Neutral O in an interstitial position in pyrite-type CuS2 (24-atom cell, S-rich) was studied in LDA (remark: doubtful: it includes the strain energy of another functional's geometry), where its formation enthalpy equals -0.8 eV.